Simulation summary

Task: estimate the r2SCAN result for K2Na2GeSe4 in Fddd.
Answer: wavenumber of the lowest-lying optical phonon at the Brillouin zone centre (negative if imaginary) 11.40 1/cm, direction-averaged optical dielectric constant 3.999 and orientationally averaged refractive index in the long-wavelength limit 2.000

Task: estimate the PBE+D3(BJ) result for SnSSe in P-3m1.
Answer: wavenumber of the lowest-lying optical phonon at the Brillouin zone centre (negative if imaginary) 31.29 1/cm

Task: estimate the MACE-MPA-0 (machine-learned potential) result for L12 GeNi3 (keeping the Ni3Si lattice).
Answer: wavenumber of the lowest-lying optical phonon at the Brillouin zone centre (negative if imaginary) 185.4 1/cm

Task: estimate the AM05 result for B3InP4 in P-43m.
Answer: wavenumber of the lowest-lying optical phonon at the Brillouin zone centre (negative if imaginary) 129.1 1/cm

Task: estimate the r2SCAN result for GaRu2Al in Fm-3m (on the lattice of GaNi2Al).
Answer: wavenumber of the lowest-lying optical phonon at the Brillouin zone centre (negative if imaginary) 239.0 1/cm

Task: estimate the MACE-MPA-0 (machine-learned potential) result for Au2COPb in Amm2 (remark: doubtful: it relaxed to a cell whose proportions differ from the given one's by over 8%).
Answer: wavenumber of the lowest-lying optical phonon at the Brillouin zone centre (negative if imaginary) -853.9 1/cm

Task: estimate the GFN1-xTB (tight binding) result for anatase TiO2 in I41/amd (-2% biaxial strain in the (110) plane).
Answer: wavenumber of the lowest-lying optical phonon at the Brillouin zone centre (negative if imaginary) -42.45 1/cm

Task: estimate the SevenNet-0 (machine-learned potential) result for Al8C3Si3 in C2/m (remark: doubtful: it relaxed to a cell whose proportions differ from the given one's by over 8%).
Answer: wavenumber of the lowest-lying optical phonon at the Brillouin zone centre (negative if imaginary) 12.38 1/cm

Task: estimate the WC result for a sheet of Ge2SSe.
Answer: wavenumber of the lowest-lying optical phonon at the Brillouin zone centre (negative if imaginary) -95.02 1/cm

Q: What does PBE+D3(BJ) give for ordered WSe0.25S1.75 in R3m (-0.5% (0001) biaxial strain)?
A: The wavenumber of the lowest-lying optical phonon at the Brillouin zone centre (negative if imaginary) is 127.5 1/cm and the direction-averaged optical dielectric constant is 11.91.

Task: estimate the PBE+D3(BJ) result for In2SeS in P-6m2 (+3% biaxial strain in the (0001) plane).
Answer: wavenumber of the lowest-lying optical phonon at the Brillouin zone centre (negative if imaginary) 21.18 1/cm

Task: estimate the CHGNet 0.3.0 (machine-learned potential) result for gallium molybdenum oxide (Ga2MoO6) in P42/mnm.
Answer: wavenumber of the lowest-lying optical phonon at the Brillouin zone centre (negative if imaginary) 69.34 1/cm

Q: What does PET-OMat-S (machine-learned potential) give for Sn3CGe2 in I-4m2?
A: The wavenumber of the lowest-lying optical phonon at the Brillouin zone centre (negative if imaginary) is 46.55 1/cm.

Q: What does SevenNet-0 (machine-learned potential) give for ordered SrZr0.5Hf0.5O3 in C2/m?
A: The wavenumber of the lowest-lying optical phonon at the Brillouin zone centre (negative if imaginary) is 73.40 1/cm.

Q: What does PBEsol give for BInPSb in Pmm2?
A: The wavenumber of the lowest-lying optical phonon at the Brillouin zone centre (negative if imaginary) is 54.76 1/cm.

Task: estimate the MACE-MPA-0+D3(BJ) (machine-learned potential) result for ordered Al0.5In0.5CuO2 in P-3m1 (-2.4% (0001) biaxial strain).
Answer: wavenumber of the lowest-lying optical phonon at the Brillouin zone centre (negative if imaginary) 51.92 1/cm

Task: estimate the PET-OMat-S (machine-learned potential) result for ordered W0.25Mo0.75N in P2/m.
Answer: wavenumber of the lowest-lying optical phonon at the Brillouin zone centre (negative if imaginary) -101.4 1/cm

Task: estimate the LDA result for BaMg2Bi2 in P-3m1 (+2.4% uniaxial strain along [0001]).
Answer: wavenumber of the lowest-lying optical phonon at the Brillouin zone centre (negative if imaginary) 51.47 1/cm

Q: What does PET-MAD-S 1.6 (machine-learned potential) give for vanadium tantalum silicide (VTaSi2) in Cmmm?
A: The wavenumber of the lowest-lying optical phonon at the Brillouin zone centre (negative if imaginary) is -75.12 1/cm.

Task: estimate the LDA result for ordered Ba0.5Ca0.5FCl in P4mm (uniaxial strain ∥ [001]: +1.6%).
Answer: wavenumber of the lowest-lying optical phonon at the Brillouin zone centre (negative if imaginary) 106.3 1/cm, direction-averaged optical dielectric constant 3.224, orientationally averaged refractive index in the long-wavelength limit 1.796 and birefringence (ne − no) -0.025

Q: What does LDA give for AsSb3 in R-3m (+1.5% (0001) biaxial strain)?
A: The wavenumber of the lowest-lying optical phonon at the Brillouin zone centre (negative if imaginary) is 48.08 1/cm.

Task: estimate the PBEsol result for zinc monoxide (ZnO).
Answer: wavenumber of the lowest-lying optical phonon at the Brillouin zone centre (negative if imaginary) 88.50 1/cm

Q: What does PBEsol give for InGaP2 in P3m1?
A: The wavenumber of the lowest-lying optical phonon at the Brillouin zone centre (negative if imaginary) is 44.96 1/cm.

Q: What does PBE give for ordered Si0.5Ge0.25Sn0.25 in P3m1 ((0001)-plane biaxial strain: +3%, cell clamped out of plane)?
A: The wavenumber of the lowest-lying optical phonon at the Brillouin zone centre (negative if imaginary) is 61.21 1/cm.